DFT results

r2SCAN meta-GGA gives N₅PrWZn₃ in #33 (remark: 4f levels left out) a calculated lowest direct bandgap of 2.74 eV.
r2SCAN meta-GGA gives Ge₂N₄Ti in #164 (no spin) a calculated lowest direct bandgap of 1.84 eV.
r2SCAN+rVV10 gives ordered SnSe₀.₅S₀.₅ in #11 a calculated lowest direct bandgap of 0.93 eV and a bandgap calculated with spin–orbit coupling (SOC) of 0.30 eV.
HSE06 hybrid DFT gives Bi6IrO12 in P-1 a calculated lowest direct bandgap of 1.53 eV.